bare Ru(0001), reaction MoCl5 → MoCl4* + Cl*, 1.01 nm² cell
functional: r2SCAN+rVV10
Bader charge of the reacting Ru atom at the transition state: 0.09 e
Bader charge of the reacting Mo atom at the transition state: 1.47 e
Bader charge of the reacting Cl atom at the transition state: -0.50 e